Computed values

With r2SCAN meta-GGA, we obtain for a Ga atom (bonded to 4 O and 1 H; to 5 O without the defect; 1.74 Å from the defect) at an O vacancy with one H 2.9 Å away (charge -1; as H on metal; the missing O was bonded to 4 Ga; the metals nearest to the vacant site are Ga at 1.4 Å, Ga at 1.5 Å, Ga at 2.4 Å, Ga at 3.5 Å and Ga at 3.8 Å) in In-Ga-O in the amorphous phase (In:Ga at. ratio 1:5) (remark: not checked against measurements; a learned potential made the glass; metals trap two of the electrons, and in HSE06 such forms are almost never as stable as charge +1; without the cell's charged background, about 0.2 eV higher per unit of positive charge; with the core hole its sign may differ) an initial-state Ga 1s binding-energy shift (relative to its element's mean in the defect-free film) of 0.06 eV and an initial-state Ga 1s binding-energy shift (relative to the same atom without the defect) of 0.15 eV.

With r2SCAN meta-GGA, we obtain for a Ga atom (bonded to 5 O; 3.49 Å from the defect) at an O vacancy with one H 2.1 Å away (charge -1; as H on metal; the missing O was bonded to 3 Ga; the metals nearest to the vacant site are Ga at 1.5 Å, Ga at 1.7 Å, Ga at 2.5 Å, Ga at 3.5 Å and Zn at 3.5 Å) in amorphous Ga-Zn oxide (Ga:Zn = 5:1) (remark: not checked against measurements; a learned potential made the glass; metals trap two of the electrons; without the cell's charged background, about 0.2 eV higher per unit of positive charge; with the core hole its sign may differ) an initial-state Ga 1s binding-energy shift (relative to its element's mean in the defect-free film) of -0.38 eV and an initial-state Ga 1s binding-energy shift (relative to the same atom without the defect) of -0.45 eV.

Calculations on a Ga atom (bonded to 5 O; 3.84 Å from the defect) at an O vacancy (charge 0; the missing O was bonded to 1 Ga and 2 Zn; nearest metals Zn at 1.5 Å, Ga at 1.7 Å, Zn at 1.9 Å, Ga at 3.2 Å and In at 3.6 Å) in amorphous In-Ga-Zn-O (In:Ga:Zn = 1:4:1) with r2SCAN meta-GGA (remark: not checked against measurements; a learned potential made the glass; includes a lasting rearrangement of the glass; with the core hole its sign may differ) yield an initial-state Ga 1s binding-energy shift (relative to its element's mean in the defect-free film) of 0.07 eV and an initial-state Ga 1s binding-energy shift (relative to the same atom without the defect) of 0.05 eV.

With r2SCAN meta-GGA, we obtain for a Ga atom (bonded to 5 O; 2.45 Å from the defect) at interstitial H (charge +1; as a hydroxyl; nearest metals Ga at 2.3 Å, Ga at 2.5 Å, In at 2.7 Å, In at 2.8 Å and Ga at 3.3 Å) in In-Ga-O in the amorphous phase (In:Ga at. ratio 1:1) (remark: not checked against measurements; a learned potential made the glass; includes a lasting rearrangement of the glass; without the cell's charged background, about 0.2 eV higher per unit of positive charge; with the core hole its sign may differ) an initial-state Ga 1s binding-energy shift (relative to its element's mean in the defect-free film) of 0.18 eV and an initial-state Ga 1s binding-energy shift (relative to the same atom without the defect) of 0.13 eV.

With r2SCAN meta-GGA, we obtain for a Ga atom (neighbours O at 1.82, 1.83, 1.84 and 1.93 Å; nearest metal In at 3.10 Å; 2.08 Å from the defect) at an O vacancy (charge +2; the missing O was bonded to 1 In, 1 Ga and 1 Zn; nearest metals Ga at 2.1 Å, Zn at 2.1 Å, In at 2.2 Å, Ga at 3.1 Å and Ga at 3.3 Å) in amorphous In-Ga-Zn oxide (In:Ga:Zn = 3:2:1) (remark: not checked against measurements; a learned potential made the glass; without the cell's charged background, about 0.2 eV higher per unit of positive charge; with the core hole its sign may differ) an initial-state Ga 1s binding-energy shift (relative to its element's mean in the defect-free film) of 0.58 eV and an initial-state Ga 1s binding-energy shift (relative to the same atom without the defect) of 0.73 eV.

Calculations on a Ga atom (bonded to 5 O; 3.61 Å from the defect) at an O vacancy holding one H (charge -1; as H on metal; the missing O was bonded to 3 Ga; nearest metals Ga at 1.7 Å, Ga at 1.9 Å, Ga at 2.1 Å, Ga at 3.1 Å and Ga at 3.3 Å) in non-crystalline Ga₂O₃ with r2SCAN meta-GGA (remark: not checked against measurements; a learned potential made the glass; metals trap two of the electrons; includes a lasting rearrangement of the glass; without the cell's charged background, about 0.2 eV higher per unit of positive charge; with the core hole its sign may differ) yield an initial-state Ga 1s binding-energy shift (relative to its element's mean in the defect-free film) of -0.10 eV and an initial-state Ga 1s binding-energy shift (relative to the same atom without the defect) of -0.26 eV.

Calculations on a Ga atom (neighbours O at 1.84, 1.86, 1.86 and 1.89 Å; nearest metal Ga at 3.02 Å) in In-Ga-O in the amorphous phase (In:Ga at. ratio 2:1) (defect-free, quenched sample 8) with r2SCAN meta-GGA (remark: not checked against measurements; a learned potential made the glass) yield an initial-state Ga 1s binding-energy shift (relative to its element's mean in the defect-free film) of 0.10 eV.

Calculations on a Ga atom (bonded to 4 O; 3.87 Å from the defect) at interstitial H (charge -1; as H on metal; nearest metals In at 1.8 Å, Zn at 1.9 Å, Ga at 2.3 Å, In at 2.6 Å and In at 3.5 Å) in amorphous In-Ga-Zn-O (In:Ga:Zn = 2:3:1) with r2SCAN meta-GGA (remark: not checked against measurements; a learned potential made the glass; usually not the lowest form at this charge; includes a lasting rearrangement of the glass; without the cell's charged background, about 0.2 eV higher per unit of positive charge; with the core hole its sign may differ) yield an initial-state Ga 1s binding-energy shift (relative to its element's mean in the defect-free film) of 0.04 eV and an initial-state Ga 1s binding-energy shift (relative to the same atom without the defect) of -0.33 eV.

Calculations on a Ga atom (bonded to 4 O; 3.18 Å from the defect) at an O vacancy (charge 0; the missing O was bonded to 1 In and 2 Ga; nearest metals In at 1.6 Å, Ga at 1.7 Å, Ga at 2.4 Å, Ga at 3.2 Å and Ga at 3.7 Å) in In-Ga-O in the amorphous phase (In:Ga at. ratio 1:2) with r2SCAN meta-GGA (remark: not checked against measurements; a learned potential made the glass; with the core hole its sign may differ) yield an initial-state Ga 1s binding-energy shift (relative to its element's mean in the defect-free film) of -0.03 eV and an initial-state Ga 1s binding-energy shift (relative to the same atom without the defect) of -0.23 eV.